DFT results

We ran r2SCAN with spin–orbit coupling on BaMo(PO$_{4}$)$_{2}$ [#147] and found that its molybdenum orbital moment m$_{orb}$ for S ∥ c is -0.053 μB and its m$_{L}$(Mo) with spins along the a direction is -0.100 μB. We ran r2SCAN with spin–orbit coupling on CrGeON [P4/mmm] and found that its chromium orbital moment m$_{orb}$ for S ∥ c is -0.013 μB. We ran r2SCAN with spin–orbit coupling on SrMn$_{2}$Ge$_{2}$ [#139] and found that its manganese orbital moment m$_{orb}$ for S ∥ c is 0.013 μB and its m$_{L}$(Mn) with spins along the a direction is 0.011 μB. We ran r2SCAN with spin–orbit coupling on antiperovskite MgCo$_{3}$C [#221] and found that its cobalt orbital moment m$_{orb}$ for S ∥ c is 0.027 μB.